compound & symmetry & theory & remark & alloy formation enthalpy from the C2/m parent compounds Na2CO3 and Li2CO3 [meV atom⁻¹] \\
\hline
NaLiCO3 & C2/m & GGA-PBE & doubtful: it includes the strain energy of another functional's geometry & 52.08 \\
Na3LiC2O6 & Cm & MACE-MPA-0+D3(BJ) (machine-learned potential) & doubtful: the cell and its end members may not have kept one structure & 29.04 \\